| compound | symmetry | theory | remark | formation energy [eV/atom] |
|---|---|---|---|---|
| Hg₂CdMgSe₄ | Pmm2 | PET-MAD-S 1.6 (machine-learned potential) | - | -0.7 |
| BaSrZr2O6 | Fm-3m | r2SCAN meta-GGA | doubtful: it includes the strain energy of another functional's geometry | -3.6 |